First-principles data

gamma'-MoC (space group P6₃/mmc, No. 194), P = 4 GPa by r²SCAN -> mean density of states in a window of roughly ±0.2 eV centred on EF 0.331 states/eV per atom
orthorhombic Nb₅Ta (space group Cmmm, No. 65), using the TaMo₅ cell parameters by r²SCAN -> mean density of states in a window of roughly ±0.2 eV centred on EF 1.242 states/eV per atom
Ag3Ga2 (space group P-3m1) by AM05 -> mean density of states in a window of roughly ±0.2 eV centred on EF 0.254 states/eV per atom
tetragonal AlZnCuIr (space group I4̄m2, No. 119), using the IrCuZnGa cell parameters by optPBE-vdW -> mean density of states in a window of roughly ±0.2 eV centred on EF 0.322 states/eV per atom, average vF 7.069 10⁵ m/s
cubic La₂MgCa (space group Fm3̄m, No. 225) by GGA-PBEsol -> mean density of states in a window of roughly ±0.2 eV centred on EF 0.936 states/eV per atom, average vF 3.641 10⁵ m/s, GH 16.59 GPa, modulus of elasticity (Hill average) 41.97 GPa, elastic stiffness constant C11 37.09 GPa, elastic stiffness constant C12 26.14 GPa
hexagonal PbNi₃ (space group P6₃/mmc, No. 194) by MS-B86bl -> mean density of states in a window of roughly ±0.2 eV centred on EF 0.725 states/eV per atom
tetragonal ZnZr₂Cd₂ (space group I4/mmm, No. 139), using the Mg₂Zr₂Zn cell parameters by HSE -> mean density of states in a window of roughly ±0.2 eV centred on EF 0.566 states/eV per atom
tetragonal Ga₄Co₃Mn (space group P4/mmm, No. 123) by DFT-LDA -> mean density of states in a window of roughly ±0.2 eV centred on EF 0.577 states/eV per atom, spin polarization near EF 0.67 %, largest on-site spin moment 2.416 μB
tetragonal InScSr (space group P4/nmm, No. 129) by GGA-PBEsol -> mean density of states in a window of roughly ±0.2 eV centred on EF 0.698 states/eV per atom, GH 17.77 GPa, modulus of elasticity (Hill average) 45.84 GPa, elastic stiffness constant C11 58.74 GPa, elastic stiffness constant C12 16.71 GPa, elastic stiffness constant C13 30.85 GPa
trigonal GaTaTiC (space group P3̄m1, No. 164) by r2SCAN+SOC -> mean density of states in a window of roughly ±0.2 eV centred on EF 0.284 states/eV per atom
famatinite Cu₃SbS₄ (space group I4̄2m, No. 121) by optB88-vdW -> mean density of states in a window of roughly ±0.2 eV centred on EF 0.358 states/eV per atom
tetragonal Li₂PtCa (space group P4/mmm, No. 123) by HSE -> mean density of states in a window of roughly ±0.2 eV centred on EF 0.247 states/eV per atom, GH 20.16 GPa, modulus of elasticity (Hill average) 51.36 GPa, elastic stiffness constant C11 74.53 GPa, elastic stiffness constant C12 47.26 GPa, elastic stiffness constant C13 16.69 GPa
SrAu4Ag (space group F-43m) by r²SCAN (remark: doubtful) -> mean density of states in a window of roughly ±0.2 eV centred on EF 0.400 states/eV per atom
Sc3Zn2Ga (space group P-3m1) by GGA-PBEsol -> mean density of states in a window of roughly ±0.2 eV centred on EF 0.796 states/eV per atom, GH 48.96 GPa, modulus of elasticity (Hill average) 123.3 GPa, elastic stiffness constant C11 173.3 GPa, elastic stiffness constant C12 51.51 GPa, elastic stiffness constant C13 32.34 GPa
Zr4ZnC2Sb (space group P-6m2), on the lattice of Zr4SnC2Sb by GGA-PBEsol -> mean density of states in a window of roughly ±0.2 eV centred on EF 0.580 states/eV per atom
sudovikovite (PtSe₂), ε_[112̄0] = +1%, uniaxial by LAK -> mean density of states in a window of roughly ±0.2 eV centred on EF 0.102 states/eV per atom
cubic AlCuIr₂ (space group Fm3̄m, No. 225) by MS0 -> mean density of states in a window of roughly ±0.2 eV centred on EF 0.952 states/eV per atom, average vF 3.808 10⁵ m/s
AgSn2Te3 (space group Immm), +2% uniaxial strain along [010] by GGA-PBEsol -> mean density of states in a window of roughly ±0.2 eV centred on EF 0.382 states/eV per atom, strain-induced change in total energy 3.554 meV atom⁻¹, stress along the uniaxial loading direction (positive for tension) 1.936 GPa
CsInBr3 (space group Fm-3m), on the lattice of CsInCl3 by HSE (remark: doubtful: the result may owe much to the strain of another method's geometry) -> mean density of states in a window of roughly ±0.2 eV centred on EF 0.166 states/eV per atom
cubic GaSr₃O (space group Pm3̄m, No. 221) by optB88-vdW -> mean density of states in a window of roughly ±0.2 eV centred on EF 1.006 states/eV per atom
tetragonal Al₃Cu₃NbTa (space group P4mm, No. 99) by MS-PBEl -> mean density of states in a window of roughly ±0.2 eV centred on EF 0.515 states/eV per atom
tetragonal CuSi₂ (space group P4/mmm, No. 123) by WC -> mean density of states in a window of roughly ±0.2 eV centred on EF 0.314 states/eV per atom, average vF 11.90 10⁵ m/s
orthorhombic NiTi (space group Pnma, No. 62), using the TiIr cell parameters by r²SCAN (remark: doubtful: the average over energy may be far from the value at the Fermi level itself, and can even change the other way) -> mean density of states in a window of roughly ±0.2 eV centred on EF 0.826 states/eV per atom
Au3Pd2 (space group I4/mmm) by r²SCAN (remark: doubtful) -> mean density of states in a window of roughly ±0.2 eV centred on EF 0.424 states/eV per atom
CoAuBi3 (space group P21/m), -1% biaxial strain in the (001) plane by GGA-PBEsol -> mean density of states in a window of roughly ±0.2 eV centred on EF 0.570 states/eV per atom, strain-induced change in total energy 1.628 meV atom⁻¹, average in-plane normal stress (+ tensile, − compressive) -1.040 GPa
rhombohedral NbTiC₂ (space group R3m, No. 160) by HSE -> mean density of states in a window of roughly ±0.2 eV centred on EF 0.368 states/eV per atom, average vF 4.195 10⁵ m/s, GH 167.1 GPa, modulus of elasticity (Hill average) 419.0 GPa, elastic stiffness constant C11 519.5 GPa, elastic stiffness constant C12 149.7 GPa
tetragonal NiTa (space group P4/nmm, No. 129), +1.5% equibiaxial strain in (001) by r²SCAN -> mean density of states in a window of roughly ±0.2 eV centred on EF 0.517 states/eV per atom, average vF 4.561 10⁵ m/s, strain-induced change in total energy 6.115 meV atom⁻¹, average in-plane normal stress (+ tensile, − compressive) 4.597 GPa
LiScCu4 (space group F-43m) by DFT-LDA -> mean density of states in a window of roughly ±0.2 eV centred on EF 0.667 states/eV per atom
cubic LiPd₇ (space group Fm3̄m, No. 225) by GGA-PBEsol -> mean density of states in a window of roughly ±0.2 eV centred on EF 1.374 states/eV per atom
trigonal InAg₂PdCo (space group P3m1, No. 156), +1.6% equibiaxial strain in (0001) by DFT-LDA -> mean density of states in a window of roughly ±0.2 eV centred on EF 1.365 states/eV per atom, spin polarization near EF -72.72 %, largest on-site spin moment 1.725 μB
orthorhombic ordered Ta₁.₅Nb₂.₅Au (space group Amm2, No. 38) by HISS -> mean density of states in a window of roughly ±0.2 eV centred on EF 0.712 states/eV per atom
HfTiMnNi (space group P4mm), on the lattice of HfTiMnRh by DFT-LDA -> mean density of states in a window of roughly ±0.2 eV centred on EF 0.805 states/eV per atom, average vF 3.143 10⁵ m/s